Computed values

## ordered Hg0.5Cd0.5Te0.5S0.5 [R3m]
HSE06+D3 results
formation energy per atom: -0.39 eV atom⁻¹

## Hf2 K1 S4 [Pnma]
r²SCAN results
G: 42 GPa
modulus of elasticity: 105 GPa

## C4 Hf3 W1 [R-3m], (10-14) facet
r²SCAN results
surface energy: 2.56 J m-2

## Ag3 As2 O7 [P21/c], (20-1) facet, slab: large
RPBE results
remark: relaxed again to an a axis 14% longer than its try's
RPBE adsorption energy of OH: 1.80 eV
RPBE adsorption energy of OOH: 4.55 eV
DFT-RPBE adsorption energy of OH relative to that of OOH: -2.75 eV

## ordered PtGe0.5Si0.5 [P21/m]
r²SCAN results
V/N: 15.8 A^3/atom

## O7 Sb2 Si2 [P-1]
r²SCAN results
remark: without LO-TO splitting
top zone-centre optical mode: 1121 cm⁻¹

## Sr6CaAl4O12Te [P4/mmm]
DD-r2SCANH with spin-orbit coupling results
minimum direct energy gap less the fundamental gap with the dielectric-dependent hybrid DD-r²SCANH: 0.13 eV

## NiSnF8 [P-1]
r2SCAN+rVV10 results
K0: 37 GPa

## Bi2 Se9 Sr9 Y2 [C2/m]
r²SCAN results
density: 5.08 g/cc
decomposition energy (negative if stable): 55 meV atom⁻¹
atomisation energy per atom: 4.44 eV atom⁻¹

## garnet-type Ca3Zn3Te2O12, ion: O, by: vacancy, directions: 1
a learned potential (on structures that it relaxed and DFT didn't) results
O vacancy migration barrier along the lowest-energy path (machine-learning potential): 1.63 eV

## Ac2 S3 [Pnma]
HSE06 results
calculated Eg (direct): 1.96 eV
calculated Eg^SOC: 1.92 eV
density: 6.59 g/cc
decomposition energy (negative if stable): 8 meV atom⁻¹
experiment: Ac2 S3 (bcc, I-43d): density = 6.75 g/cm³

## Au5 C5 Ti4 V2 [P63/mmc]
r²SCAN results
V/N: 12.6 A^3/atom

## Cu1 Li24 P4 Zn7 [P3m1], (10-10) facet
r²SCAN results
surface energy: 0.65 J m-2

## alpha-LaB3O6
r²SCAN results
calculated band gap Eg: 5.43 eV

## Ba1 La1 Se2 [R-3m], (10-17) facet
r²SCAN results
surface energy: 0.62 J m-2

## Ga2 Mg1 Se4 [P2/m]
r2SCAN+rVV10 results
E_exf per unit area: 15.3 meV Å⁻²

## B4 Hf3 Tl2 [P-6m2]
r²SCAN results
formation energy per atom: -0.66 eV atom⁻¹

## In4 Mg1 Te4 [R-3m]
r2SCAN+rVV10 results
density: 6.01 g/cc
atomisation energy per atom: 2.95 eV atom⁻¹
DOS at EF: 0.216 per eV per atom

## Al1 Br1 [F-43m]
G0W0 with spin-orbit coupling results
calculated band gap Eg: 2.86 eV

## Ti3Si4Se [I-4m2]
r²SCAN results
G: 90 GPa
modulus of elasticity: 216 GPa

## Y4Zr3O12 [P-1]
r²SCAN results
K0: 169 GPa

## Fe2 Si1 [P-3m1], (11-20) facet, slab: large
learned potential, on a structure that it relaxed and DFT didn't results
COOH adsorption energy from a machine learning potential (structure relaxed with that potential, not DFT): -0.99 eV
HCOO adsorption energy from a machine learning potential (structure relaxed with that potential, not DFT): -1.42 eV
adsorption energy of COOH relative to that of HCOO from a machine-learned interatomic potential (geometry optimized with the potential, not with DFT): 0.42 eV

## O1 P1 Y1 Zn1 [R-3m]
HSE06 results
calculated Eg (direct): 2.10 eV
calculated Eg^SOC: 2.02 eV

## calcite-type GaBO3 [R-3c]
derived from a search for surface states (r2SCAN) results
surface band gap as a percentage of the bulk gap at the semi-local level: 80 %

## ordered K0.5Na2.5As [Immm]
r2SCAN+rVV10 results
magnetization M: 0.00 μB per atom

## Ba4 H1 Nb9 O16 [Cmmm]
r²SCAN results
calculated band gap Eg: 0.00 eV

## As1 Au1 Na2 [Cmcm]
HSE06 results
calculated band gap Eg: 0.79 eV

## GeSi2P3 [P4/m]
a learned potential, on slabs that it relaxed and DFT didn't results
area-weighted surface energy of the Wulff shape (MLIP-relaxed slabs, no DFT relaxation): 0.62 J m-2
percentage area of the dominant form in the equilibrium habit, from slabs optimised with a machine-learned interatomic potential and not DFT: 73 %
equilibrium crystal shape (ECS) flatness (slabs relaxed by ML potential, not DFT): 1
elongation of the Wulff construction from slabs optimized with a machine learning interatomic potential but not with DFT: 2
Wulff particle sphericity Ψ (surface slabs relaxed by a machine-learning force field, not DFT): 0.83

## Ir2 Na1 Si2 [P4/mbm]
r²SCAN results
calculated band gap Eg: 0.00 eV

## Se1 Si1 Zn1 [Pmn21]
G₀W₀@r2SCAN (with r2SCAN's spin-orbit coupling added) results
smallest direct bandgap in single-shot GW (G₀W₀) with spin–orbit effects: 2.38 eV
calculated energy of the minimum direct gap above Eg in G₀W₀ with SO coupling: 0.00 eV

## Ba2InAlO5 [P4/ncc]
HSE06 results
calculated Eg (direct): 2.92 eV
density: 5.32 g/cc
decomposition energy (negative if stable): 236 meV atom⁻¹

## KThPt4 [P6/mmm]
r²SCAN results
A({100})/A_total from the Wulff construction: 0.0 %